Calculated properties

The Mo interstitial in cubic boron arsenide was studied in DD-RSH-CAM (remark: a lower state may be missing; this method missed its lab check on levels), where its E_ZPL (electron capture, initial charge +1) equals 1.27 eV, its lattice reorganization energy λ (e⁻ capture, initial q = +1) equals 0.09 eV, its mean phonon energy Eph for capture of an electron by the +1 charge state equals 46 meV, its lower bound on the Huang–Rhys factor S for electron capture in charge state +1 equals 2.0, its classical electron capture barrier for charge state +1 equals 3.82 eV and its luminescence peak if a centre of charge +1 captures an electron radiatively equals 1.18 eV.
Ru incorporated on the In sublattice in zincblende indium phosphide was studied in r²SCAN+rVV10 with HSE06 band edges, where its ZPL energy for hole capture by the 0 charge state equals 0.89 eV, its Franck–Condon shift for hole capture at charge 0 equals 0.17 eV, its average phonon energy for hole capture in charge state 0 equals 26 meV, its lower-bound estimate of the Huang–Rhys parameter S for hole trapping in charge state 0 equals 6.5, its classical barrier ΔEb for non-radiative hole capture in the 0 charge state equals 0.74 eV and its 300 K emission peak width (FWHM) for capture of a VBM hole by the 0 charge state equals 0.23 eV.
Within r²SCAN with HSE06 band edges, F on O's site in α-TeO2 [P41212] (remark: this method missed its lab check on levels) is found to have a ZPL energy for hole capture by the -1 charge state of 2.68 eV, a Franck–Condon shift for hole capture at charge -1 of 0.89 eV, an average phonon energy for hole capture in charge state -1 of 49 meV, a lower-bound estimate of the Huang–Rhys parameter S for hole trapping in charge state -1 of 18.2, a classical barrier ΔEb for non-radiative hole capture in the -1 charge state of 0.90 eV and a 300 K emission peak width (FWHM) for capture of a VBM hole by the -1 charge state of 0.57 eV.
F incorporated on the Ge sublattice in zincblende GeSi [F-43m, cubic] was studied in DFT-HSE06, where its E_ZPL (electron capture, initial charge 0) equals 0.55 eV.
Interstitial Ni in BN [F-43m] was studied in DFT-HSE06 (remark: a lower state may be missing; this method missed its lab check on levels), where its E_ZPL (electron capture, initial charge +1) equals 3.87 eV, its lattice reorganization energy λ (e⁻ capture, initial q = +1) equals 1.24 eV, its mean phonon energy Eph for capture of an electron by the +1 charge state equals 87 meV, its lower bound on the Huang–Rhys factor S for electron capture in charge state +1 equals 14.3, its classical electron capture barrier for charge state +1 equals 1.40 eV and its luminescence peak if a centre of charge +1 captures an electron radiatively equals 2.63 eV.
Within r²SCAN with HSE06 band edges + a polaron self-interaction correction, La incorporated on the Zr sublattice in baddeleyite (zirconia) (remark: a charge may not be stable; this method missed its lab check on levels) is found to have an E_ZPL (electron capture, initial charge 0) of 4.26 eV, a lattice reorganization energy λ (e⁻ capture, initial q = 0) of 1.21 eV, a mean phonon energy Eph for capture of an electron by the 0 charge state of 68 meV, a lower bound on the Huang–Rhys factor S for electron capture in charge state 0 of 17.8, a classical electron capture barrier for charge state 0 of 1.93 eV and a free-to-bound emission linewidth at 300 K (electron capture in charge state 0) of 0.73 eV.
Within DFT-HSE06, Hf incorporated on the Al sublattice in GaAl7N8 [Cm, monoclinic] (ordered compound, not a random alloy, Wyckoff site 4b, 4 × N at d_avg = 1.89 Å) (remark: a lower state may be missing; this method missed its lab check on levels) is found to have a ZPL energy for hole capture by the 0 charge state of 4.75 eV, a Franck–Condon shift for hole capture at charge 0 of 1.06 eV, an average phonon energy for hole capture in charge state 0 of 73 meV, a lower-bound estimate of the Huang–Rhys parameter S for hole trapping in charge state 0 of 14.7, a classical barrier ΔEb for non-radiative hole capture in the 0 charge state of 3.19 eV and a photoluminescence peak energy for radiative recombination of a valence-band hole with the defect in charge state 0 of 3.69 eV.
Within r²SCAN+rVV10 with HSE06 band edges, Si incorporated on the Hf sublattice in 1T-hafnium disulfide [P-3m1, trigonal] (remark: a charge may not be stable) is found to have a ZPL energy for hole capture by the -1 charge state of 1.56 eV, a Franck–Condon shift for hole capture at charge -1 of 0.26 eV and a 300 K emission peak width (FWHM) for capture of a VBM hole by the -1 charge state of 0.27 eV.
Within DD-RSH-CAM, Ag incorporated on the In sublattice in InAl7N8 [Cm, monoclinic] (atomically ordered alloy) is found to have an E_ZPL (electron capture, initial charge -1) of 2.34 eV, a lattice reorganization energy λ (e⁻ capture, initial q = -1) of 0.54 eV, a mean phonon energy Eph for capture of an electron by the -1 charge state of 83 meV, a lower bound on the Huang–Rhys factor S for electron capture in charge state -1 of 6.5, a classical electron capture barrier for charge state -1 of 1.51 eV and a luminescence peak if a centre of charge -1 captures an electron radiatively of 1.80 eV.
The Fe interstitial in 3R-molybdenum disulfide [R3m, rhombohedral] was studied in r²SCAN+rVV10 with HSE06 band edges (remark: a lower state may be missing; a charge may not be stable), where its ZPL energy for hole capture by the 0 charge state equals 1.13 eV, its Franck–Condon shift for hole capture at charge 0 equals 0.49 eV and its 300 K emission peak width (FWHM) for capture of a VBM hole by the 0 charge state equals 0.39 eV.
Within DFT-HSE06, Ta incorporated on the Si sublattice in GeSi3 [P-4m2, tetragonal] (chemically ordered alloy, 2g lattice site, coordination shell of 2 Si and 2 Ge with mean radius 2.38 Å) (remark: this method missed its lab check on levels) is found to have an E_ZPL (electron capture, initial charge +1) of 0.56 eV, a lattice reorganization energy λ (e⁻ capture, initial q = +1) of 0.43 eV, a mean phonon energy Eph for capture of an electron by the +1 charge state of 11 meV, a lower bound on the Huang–Rhys factor S for electron capture in charge state +1 of 38.2 and a classical electron capture barrier for charge state +1 of 0.01 eV.
Within r²SCAN with HSE06 band edges, the Cr interstitial in rutile germanium dioxide (remark: a lower state may be missing; an unsure finite-size correction) is found to have a ZPL energy for hole capture by the +2 charge state of 2.88 eV, a Franck–Condon shift for hole capture at charge +2 of 1.80 eV, an average phonon energy for hole capture in charge state +2 of 56 meV, a lower-bound estimate of the Huang–Rhys parameter S for hole trapping in charge state +2 of 31.9, a classical barrier ΔEb for non-radiative hole capture in the +2 charge state of 0.16 eV and a 300 K emission peak width (FWHM) for capture of a VBM hole by the +2 charge state of 0.84 eV.
K on Ga's site in wurtzite GaN [P63mc] was studied in r²SCAN with HSE06 band edges + a polaron self-interaction correction, where its E_ZPL (electron capture, initial charge -1) equals 1.43 eV, its lattice reorganization energy λ (e⁻ capture, initial q = -1) equals 0.62 eV, its mean phonon energy Eph for capture of an electron by the -1 charge state equals 57 meV, its lower bound on the Huang–Rhys factor S for electron capture in charge state -1 equals 11.0, its classical electron capture barrier for charge state -1 equals 0.26 eV and its free-to-bound emission linewidth at 300 K (electron capture in charge state -1) equals 0.50 eV.
Y incorporated on the Si sublattice in disilicon dinitride oxide [Cmc2_1, orthorhombic] was studied in DFT-HSE06 (remark: not checked against measurements), where its E_ZPL (electron capture, initial charge 0) equals 5.58 eV, its lattice reorganization energy λ (e⁻ capture, initial q = 0) equals 1.43 eV, its mean phonon energy Eph for capture of an electron by the 0 charge state equals 79 meV, its classical electron capture barrier for charge state 0 equals 3.02 eV, its luminescence peak if a centre of charge 0 captures an electron radiatively equals 4.15 eV and its free-to-bound emission linewidth at 300 K (electron capture in charge state 0) equals 0.83 eV.
Re on Si's site in alpha-Si3N4 [P31c] (on the 6c site with 4 N neighbours at a mean 1.74 Å) was studied in DFT-HSE06, where its ZPL energy for hole capture by the -1 charge state equals 3.60 eV, its Franck–Condon shift for hole capture at charge -1 equals 0.68 eV, its average phonon energy for hole capture in charge state -1 equals 97 meV, its lower-bound estimate of the Huang–Rhys parameter S for hole trapping in charge state -1 equals 7.0, its classical barrier ΔEb for non-radiative hole capture in the -1 charge state equals 3.12 eV and its photoluminescence peak energy for radiative recombination of a valence-band hole with the defect in charge state -1 equals 2.92 eV.
Si incorporated on the O sublattice in C-type dysprosium oxide was studied in DFT-HSE06, where its ZPL energy for hole capture by the +3 charge state equals 3.19 eV, its Franck–Condon shift for hole capture at charge +3 equals 0.90 eV, its average phonon energy for hole capture in charge state +3 equals 50 meV, its lower-bound estimate of the Huang–Rhys parameter S for hole trapping in charge state +3 equals 17.9, its classical barrier ΔEb for non-radiative hole capture in the +3 charge state equals 1.46 eV and its photoluminescence peak energy for radiative recombination of a valence-band hole with the defect in charge state +3 equals 2.29 eV.
Y on Al's site in wurtzite AlN [P63mc] was studied in DD-RSH-CAM, where its E_ZPL (electron capture, initial charge +1) equals 5.64 eV, its lattice reorganization energy λ (e⁻ capture, initial q = +1) equals 0.84 eV, its mean phonon energy Eph for capture of an electron by the +1 charge state equals 74 meV, its lower bound on the Huang–Rhys factor S for electron capture in charge state +1 equals 11.4, its classical electron capture barrier for charge state +1 equals 6.83 eV and its luminescence peak if a centre of charge +1 captures an electron radiatively equals 4.80 eV.
Within r²SCAN+rVV10 with HSE06 band edges, Ti incorporated on the Zn sublattice in zinc telluride [F-43m, cubic] (remark: this method missed its lab check on levels) is found to have an E_ZPL (electron capture, initial charge +1) of 1.53 eV, a lattice reorganization energy λ (e⁻ capture, initial q = +1) of 0.15 eV, a mean phonon energy Eph for capture of an electron by the +1 charge state of 21 meV, a lower bound on the Huang–Rhys factor S for electron capture in charge state +1 of 7.1, a classical electron capture barrier for charge state +1 of 3.18 eV and a free-to-bound emission linewidth at 300 K (electron capture in charge state +1) of 0.21 eV.
Within DD-RSH-CAM, Ti incorporated on the Ga sublattice in β-gallium oxide [C2/m, monoclinic] (at the 4i position with 6 O nearest neighbours at 2.00 Å on average) (remark: this method missed its lab check on levels) is found to have a ZPL energy for hole capture by the 0 charge state of 4.26 eV, a Franck–Condon shift for hole capture at charge 0 of 1.15 eV, an average phonon energy for hole capture in charge state 0 of 78 meV, a lower-bound estimate of the Huang–Rhys parameter S for hole trapping in charge state 0 of 14.8, a classical barrier ΔEb for non-radiative hole capture in the 0 charge state of 2.10 eV and a photoluminescence peak energy for radiative recombination of a valence-band hole with the defect in charge state 0 of 3.11 eV.
Ge on Ga's site in zinc-blende GaP [F-43m] was studied in DFT-HSE06 (remark: a lower state may be missing; a charge may not be stable; this method missed its lab check on levels), where its ZPL energy for hole capture by the 0 charge state equals 1.99 eV, its Franck–Condon shift for hole capture at charge 0 equals 0.24 eV, its average phonon energy for hole capture in charge state 0 equals 38 meV, its lower-bound estimate of the Huang–Rhys parameter S for hole trapping in charge state 0 equals 6.3, its classical barrier ΔEb for non-radiative hole capture in the 0 charge state equals 3.28 eV and its photoluminescence peak energy for radiative recombination of a valence-band hole with the defect in charge state 0 equals 1.76 eV.
Within r²SCAN with HSE06 band edges + a polaron self-interaction correction, La incorporated on the Hf sublattice in polar orthorhombic hafnium oxide [Pca2_1, orthorhombic] (remark: a charge may not be stable; this method missed its lab check on levels) is found to have an E_ZPL (electron capture, initial charge 0) of 5.27 eV, a lattice reorganization energy λ (e⁻ capture, initial q = 0) of 1.21 eV, a mean phonon energy Eph for capture of an electron by the 0 charge state of 53 meV, a lower bound on the Huang–Rhys factor S for electron capture in charge state 0 of 22.8, a classical electron capture barrier for charge state 0 of 3.39 eV and a free-to-bound emission linewidth at 300 K (electron capture in charge state 0) of 0.68 eV.
Ti on B's site in Al7BN8 [Cm] (an ordered alloy) was studied in DD-RSH-CAM (remark: this method missed its lab check on levels), where its ZPL energy for hole capture by the 0 charge state equals 3.41 eV, its Franck–Condon shift for hole capture at charge 0 equals 0.99 eV, its average phonon energy for hole capture in charge state 0 equals 84 meV, its lower-bound estimate of the Huang–Rhys parameter S for hole trapping in charge state 0 equals 11.8, its classical barrier ΔEb for non-radiative hole capture in the 0 charge state equals 1.47 eV and its photoluminescence peak energy for radiative recombination of a valence-band hole with the defect in charge state 0 equals 2.42 eV.
Within r²SCAN with HSE06 band edges + a polaron self-interaction correction, the H interstitial in rutile (titanium dioxide) (remark: not checked against measurements) is found to have a ZPL energy for hole capture by the 0 charge state of 3.21 eV, a Franck–Condon shift for hole capture at charge 0 of 0.66 eV, an average phonon energy for hole capture in charge state 0 of 83 meV, a lower-bound estimate of the Huang–Rhys parameter S for hole trapping in charge state 0 of 8.0, a classical barrier ΔEb for non-radiative hole capture in the 0 charge state of 2.46 eV and a 300 K emission peak width (FWHM) for capture of a VBM hole by the 0 charge state of 0.58 eV.
Ca incorporated on the W sublattice in 2H-tungsten disulfide was studied in DD-RSH-CAM, where its ZPL energy for hole capture by the -2 charge state equals 0.84 eV, its Franck–Condon shift for hole capture at charge -2 equals 0.11 eV, its average phonon energy for hole capture in charge state -2 equals 16 meV, its lower-bound estimate of the Huang–Rhys parameter S for hole trapping in charge state -2 equals 6.9, its classical barrier ΔEb for non-radiative hole capture in the -2 charge state equals 1.20 eV and its photoluminescence peak energy for radiative recombination of a valence-band hole with the defect in charge state -2 equals 0.73 eV.